{"compound": "Ba3Cu2Fe2O5Se2", "space_group": "Fmmm", "method": "r2SCAN", "remark": "not the ground state", "unit-cell parameter a [Å]": 5.714, "cell parameter along the b axis [Å]": 5.718, "cell parameter along the c axis [Å]": 28.57}
{"compound": "Cu6ScSi2", "space_group": "P4/mmm", "system": "Sc-site Lu (LuSc), 1 of 4 replaced", "method": "r2SCAN", "energy of substitution [eV]": -0.20}
{"compound": "Zr3RuFe2", "space_group": "P4/mmm", "system": "(101) surface, 12.0 Å film", "method": "HSE06", "remark": "doubtful: it includes the strain energy of another functional's geometry", "surface formation energy [J/m2]": 2.35}
{"compound": "K2TeI4", "space_group": "I4/mmm", "system": "neutral K vacancy defect (VK), pure-element reservoirs, 28-atom supercell", "method": "PET-OMat-S (machine-learned potential)", "E_form [eV]": 2.70}
{"compound": "RhIrHfSc", "space_group": "F-43m", "system": "neutral antisite Ir on the Hf sublattice (IrHf), 32 atoms/cell", "method": "MS1", "density of states N(E) averaged over approximately E_F ± 0.4 eV [states/eV per atom]": 0.578}
{"compound": "Pd5Zn4Al", "space_group": "P4/mmm", "system": "(110) surface, 8.8 Å film", "method": "PET-OMat-S (machine-learned potential)", "surface formation energy [J/m2]": 1.04}
{"compound": "InPd9Mg2", "space_group": "P4/mmm", "system": "In-site Ag (AgIn), 1 of 4 replaced", "method": "r2SCAN", "energy of substitution [eV]": 1.63}
{"compound": "Ag3Sc2", "space_group": "I4/mmm", "method": "PET-OMat-S (machine-learned potential)", "C44 [GPa]": 42.92, "Poisson's ratio from the Hill-averaged bulk and shear moduli": 0.330}